Simulation summary

compound & space group & system & method & result \\
\hline
LuY2AlO6 & P3m1 & - & MACE-MPA-0 (machine-learned potential) & volume 12.5 Å³ per atom \\
Ga2SrP2 & P63/mmc & - & optPBE-vdW & lowest optical phonon at the zone centre (negative if imaginary) 50.63 cm⁻¹ \\
CuMgSrSi2 & I-4m2 & constrained to the SrMgAuSi2 lattice & r²SCAN+D3(BJ)-ATM & density of states within about 0.2 eV of the Fermi level 0.227 states/eV per atom \\
HfV2Rh9 & P-3m1 & - & DFT-HSE06 & volume 13.8 Å³ per atom \\
Pt2YBa & P4/mmm & - & DFT-r2SCAN & resistivity at 300 K 14.3 μΩ cm \\
GeSi5C5Sn & P3m1 & - & BLYP & volume 13.4 Å³ per atom \\
Pt2ZrS2Se4 & P3m1 & - & r²SCAN+D3(BJ)+SOC & formation energy -0.87 eV per atom \\
AlBN2 & P-4m2 & +0.75% shear strain between [100] and [001] & PBEsol+D3(BJ) & calculated smallest direct gap 2.938 eV \\